DFT results

crystal & case & theory & remark & initial-state ΔBE(O 1s) vs. the O mean in the defect-free film [eV] & O 1s BE shift (initial state only, same atom, defective minus pristine) [eV] \\
\hline
amorphous InGaZnO4 of low density (5.53 g/cm³) & O atom (bonded to 1 In, 1 Ga and 2 Zn; 3.52 Å from the defect) at an O vacancy holding one H (charge -1; as H on metal; the missing O was bonded to 2 In, 1 Ga and 1 Zn; nearest metals Zn at 1.6 Å, In at 2.0 Å, In at 2.7 Å, Ga at 3.3 Å and Zn at 3.4 Å) & r2SCAN & not checked against measurements; a learned potential made the glass; metals trap two of the electrons, and in HSE06 such forms are almost never as stable as charge +1; includes a lasting rearrangement of the glass; without the cell's charged background, about 0.2 eV higher per unit of positive charge; with the core hole its sign may differ & 0.15 & 0.10 \\